formula, symmetry, method, shortest distance from Ga to its first shell of neighbours [Å], longest distance from Ga to its first shell of neighbours [Å]
In4Ga2P3Sb3, Cm, PBEsol, 2.389, 2.673